Task: estimate the r2SCAN result for Sc$_{2}$NiAs$_{2}$ (P6$_{3}$mc, No. 186).
Answer: Sc 3d projected DOS at the Fermi level (states/eV per Sc atom) 0.16, Ni 3d projected DOS at the Fermi level (states/eV per Ni atom) 0.13, As 4s projected DOS at the Fermi level (states/eV per As atom) 0.001 and As 4p projected DOS at the Fermi level (states/eV per As atom) 0.032